| compound | symmetry | case | method | remark | defect formation energy [eV] |
|---|---|---|---|---|---|
| YIrInGa4 | P4/mmm | neutral missing Ir atom, 28-atom cell, chemical potentials of the pure elements | r2SCAN | - | 2.83 |
| TiMn2S6 | P-3m1 | neutral Ti-on-Mn antisite, 36-atom cell, from the pure elements | N12 | doubtful: it includes the strain energy of another functional's geometry | -2.14 |
| LaScAl4 | C2/m | neutral Sc on the La site, 36-atom cell, chemical potentials of the pure elements | HSE06 | doubtful: it includes the strain energy of another functional's geometry | 0.11 |
| Y2Pt3AlSi4 | P-4m2 | neutral Pt-on-Y antisite, 30-atom cell, from the pure elements | HSE06 | doubtful: it includes the strain energy of another functional's geometry | 3.41 |
| Ca3Ga4Al2 | C2/m | neutral missing Ca atom (12-fold site), 27-atom cell, chemical potentials of the pure elements | HSE06 | doubtful: it includes the strain energy of another functional's geometry | 2.63 |
| Ca2SnGeSe4 | P2/m | neutral Li interstitial, 32-atom cell, from the pure elements | r²SCAN+SOC | doubtful: it includes the strain energy of another functional's geometry | 0.03 |
| Mg4Ga2N | I41/amd | neutral N interstitial, 28-atom cell, chemical potentials of the pure elements | BEEF-vdW | doubtful: it includes the strain energy of another functional's geometry | -0.12 |
| NbVO5 | P4/nmm | neutral missing O atom (next to 1 Nb), 28-atom cell, chemical potentials of the pure elements | PBEsol | - | 4.25 |
| Pd13Sn2 | P-1 | neutral missing Sn atom, Pd-rich case, periodic cell with 30 atoms | PBEsol | - | 1.69 |
| ordered Mg0.5Zn0.5O | Cmmm | neutral Zn on the Mg site (site 2 of 2), 24-atom cell, chemical potentials of the pure elements | r²SCAN+D3(BJ)-ATM | - | 2.97 |
| VIr8 | I4/mmm | neutral vanadium on the Ir site (next to 11 Ir and 1 V), V-rich case, periodic cell with 27 atoms | rev-vdW-DF2 | doubtful: it includes the strain energy of another functional's geometry | -1.28 |
| LaCu2GeSi | I4mm | neutral Cu on the Si site, 25-atom cell, chemical potentials of the pure elements | PET-MAD-S 1.6 (machine-learned potential) | - | 1.14 |
| Ir2Ni | Pnma | neutral missing Ir atom (site 2 of 2), Ir-rich case, periodic cell with 24 atoms | rev-vdW-DF2 | doubtful: it includes the strain energy of another functional's geometry | 1.55 |
| GaAl5P2As4 | P3m1 | neutral missing Al atom (site 4 of 5), 48-atom cell, chemical potentials of the pure elements | PBEsol+D3 | doubtful: it includes the strain energy of another functional's geometry | 4.66 |
| ordered AlTa0.5Nb0.5O4 | C2 | neutral missing O atom (site 1 of 4), 24-atom cell, chemical potentials of the pure elements | PBEsol | - | 5.47 |
| Au3In4 | I-43d | neutral In vacancy, 28-atom cell, Au-rich | vdW-DF-C09 | doubtful: it includes the strain energy of another functional's geometry | 1.00 |